K2CuNiF6 (P4/mmm) by r²SCAN+U => enthalpy of formation -2.52 eV per atom
HfSc2CaS6 (R3) by r2SCAN => enthalpy of formation -2.08 eV per atom
FeLa4Sb2Se10 (Pbcm) by r²SCAN+rVV10 => enthalpy of formation -1.51 eV per atom
ReCl6 (R-3) by r²SCAN+rVV10 => enthalpy of formation -0.81 eV per atom
GeH3SBr3 (Pc) by r²SCAN+rVV10 => enthalpy of formation -0.37 eV per atom
C7H11N3O5 (P21) by r²SCAN+rVV10 => enthalpy of formation -0.46 eV per atom
InTl5Cl6 (C2/m) by r²SCAN+rVV10 => enthalpy of formation -1.13 eV per atom
Mn2PtSe6 (C2/m) by r²SCAN+rVV10 => enthalpy of formation -0.58 eV per atom
Au3Li (Pm-3m) by r2SCAN => enthalpy of formation -0.37 eV per atom
MoV5 (P-3m1) by r2SCAN => enthalpy of formation -0.06 eV per atom
K3ErV2O8 (P-3m1) by r2SCAN => enthalpy of formation -2.82 eV per atom
Ga3Zn (P4/mmm) by r2SCAN => enthalpy of formation 0.12 eV per atom
Cs2Ba2TeO6 (C2/m) by r2SCAN => enthalpy of formation -2.02 eV per atom
Np3GdK4O12 (C2/m) by r²SCAN+U => enthalpy of formation -2.94 eV per atom
HfTiCoCu (F-43m) by r2SCAN => enthalpy of formation -0.21 eV per atom
Li2Pb3CeSe6 (C2/m) by r²SCAN+rVV10 => enthalpy of formation -1.14 eV per atom
Nb3Ba2KO10 (P4/mmm) by r2SCAN => enthalpy of formation -3.03 eV per atom
Cs3LaAc2O6 (C2/m) by r2SCAN => enthalpy of formation -2.75 eV per atom
Al2Rb4S5 (Pna21) by r²SCAN+rVV10 => enthalpy of formation -1.51 eV per atom
AuCsI2Cl (I4/mmm) by r²SCAN+rVV10 => enthalpy of formation -0.98 eV per atom
AuK2AsS4 (P21/m) by r²SCAN+rVV10 => enthalpy of formation -0.75 eV per atom
Li4Cr3Ti3Sn2O16 (Cm) by r²SCAN+U => enthalpy of formation -2.58 eV per atom
LiNi4Al3 (P4/mmm) by r2SCAN => enthalpy of formation -0.49 eV per atom
Bi8Sn3 (P-1) by r²SCAN+rVV10 => enthalpy of formation 0.10 eV per atom
Ta4InSe4S4 (F-43m) by r2SCAN => enthalpy of formation -1.01 eV per atom
TbNi5Ge3 (Pnma) by r2SCAN => enthalpy of formation -0.53 eV per atom
AuPuSbH (P4/nmm) by r2SCAN => enthalpy of formation -0.59 eV per atom
Co2CaC2 (I4/mmm) by r2SCAN => enthalpy of formation -0.04 eV per atom
NpNaS2 (R-3m) by r2SCAN => enthalpy of formation -1.93 eV per atom
Na2CaSnTe4 (P2/m) by r²SCAN+rVV10 => enthalpy of formation -0.93 eV per atom
Sn3TeSe8 (R-3m) by r²SCAN+rVV10 => enthalpy of formation -0.32 eV per atom
Au6PtMg5 (Immm) by r2SCAN => enthalpy of formation -0.55 eV per atom